Calculated properties

Compound, Symmetry, Functional, Calculated band gap after complete H removal [eV]
GdH2, Fm-3m, DFT (r2SCAN), 0.00